{"formula": "Li4NbZn3O8", "sg": "R-3m", "xc": "revPBE", "E_form [eV atom⁻¹]": -1.80}
{"formula": "ScCs3I6", "sg": "Fm-3m", "xc": "SevenNet-0 (machine-learned potential)", "E_form [eV atom⁻¹]": -1.56}
{"formula": "NbWS2Se2", "sg": "P3m1", "xc": "r2SCAN+D3(BJ)-ATM", "remark": "doubtful: it includes the strain energy of another functional's geometry", "E_form [eV atom⁻¹]": -0.94}
{"formula": "CaCr2Ge2O8", "sg": "P-3c1", "xc": "PBE+U", "E_form [eV atom⁻¹]": -2.24}
{"formula": "ordered CdS0.25Se0.75", "sg": "Cm", "xc": "PBE", "E_form [eV atom⁻¹]": -0.62}
{"formula": "ScAuO2", "sg": "P4/mmm", "xc": "r2SCAN+D3(BJ)", "E_form [eV atom⁻¹]": -1.52}
{"formula": "CdPtSeTe", "sg": "P4/mmm", "xc": "LDA", "remark": "doubtful: it includes the strain energy of another functional's geometry", "E_form [eV atom⁻¹]": -0.14}
{"formula": "Ge2SeTe", "sg": "P4/mmm", "xc": "PET-MAD-S 1.6 (machine-learned potential)", "E_form [eV atom⁻¹]": -0.04}
{"formula": "ZrSiS4", "sg": "R-3m", "xc": "LAK", "remark": "doubtful: it includes the strain energy of another functional's geometry", "E_form [eV atom⁻¹]": -0.49}
{"formula": "InScO3", "sg": "R32", "xc": "SevenNet-l3i5 (machine-learned potential)", "E_form [eV atom⁻¹]": -2.53}
{"formula": "FeCdAgF6", "sg": "P321", "xc": "PBE+U", "E_form [eV atom⁻¹]": -2.28}
{"formula": "half-Heusler BiNiSc", "xc": "PBEsol", "E_form [eV atom⁻¹]": -0.69}
{"formula": "Tl3I2Br", "sg": "P-6m2", "xc": "PBE", "E_form [eV atom⁻¹]": -0.81}
{"formula": "ordered Hf0.5Zr0.5N", "sg": "P-6m2", "xc": "PBEsol", "E_form [eV atom⁻¹]": -1.93}
{"formula": "Zr2SrCaO6", "sg": "Pmm2", "xc": "PBE", "remark": "doubtful", "E_form [eV atom⁻¹]": -3.21}
{"formula": "Os2RbS6", "sg": "Fd-3m", "xc": "MACE-MPA-0 (machine-learned potential)", "E_form [eV atom⁻¹]": -0.18}
{"formula": "GeO2", "sg": "I-4m2", "xc": "rSCAN", "remark": "doubtful: it includes the strain energy of another functional's geometry", "E_form [eV atom⁻¹]": -1.75, "measured": "GeO2 (phase not stated): formation enthalpy = -580 kJ/mol, or -2.004 eV/atom (298 K)"}
{"formula": "SnAgLa3S7", "sg": "P6_3", "xc": "r2SCAN", "E_form [eV atom⁻¹]": -1.77}
{"formula": "ordered Si0.5Ge0.125Sn0.375", "sg": "Cm", "xc": "PBE", "E_form [eV atom⁻¹]": 0.15}
{"formula": "In2GaAlN4", "sg": "Pm", "xc": "PBEsol", "E_form [eV atom⁻¹]": -0.52}
{"formula": "BiNiBa", "sg": "Pnma", "xc": "PBE", "E_form [eV atom⁻¹]": -0.37}
{"formula": "rutile-type IrO2", "xc": "LDA", "remark": "doubtful: it includes the strain energy of another functional's geometry", "E_form [eV atom⁻¹]": -1.21, "measured": "formation enthalpy = -242.7 kJ/mol (298.15 K)"}
{"formula": "GaIn2NAs2", "sg": "Imm2", "xc": "PBE+D3(BJ)", "remark": "doubtful: it includes the strain energy of another functional's geometry", "E_form [eV atom⁻¹]": -0.02}
{"formula": "PbSb2Te4", "case": "sheet", "xc": "PBE", "E_form [eV atom⁻¹]": -0.20}
{"formula": "InAl2GaO6", "sg": "R3", "xc": "MACE-MPA-0 (machine-learned potential)", "E_form [eV atom⁻¹]": -2.47}
{"formula": "AlBN2", "sg": "P3m1", "xc": "rev-vdW-DF2", "E_form [eV atom⁻¹]": -0.64}
{"formula": "AlPbGeH", "sg": "P3m1", "xc": "PET-MAD-S 1.6 (machine-learned potential)", "remark": "doubtful: it relaxed to a cell whose proportions differ from the given one's by over 8%", "E_form [eV atom⁻¹]": 0.16}
{"formula": "ZnGeN2", "sg": "R-3m", "xc": "vdW-DF2", "E_form [eV atom⁻¹]": 0.24}
{"formula": "OsTiSr2S6", "sg": "I4/m", "xc": "PW91", "E_form [eV atom⁻¹]": -1.30}
{"formula": "Mg2CdZnO4", "sg": "Pm", "xc": "PBE", "E_form [eV atom⁻¹]": -1.92}
{"formula": "Nb6As5P", "sg": "C2", "xc": "PBE", "E_form [eV atom⁻¹]": -0.75}
{"formula": "Mo3Hf4C3N4", "sg": "I4mm", "xc": "LDA", "remark": "doubtful: it includes the strain energy of another functional's geometry", "E_form [eV atom⁻¹]": -0.99}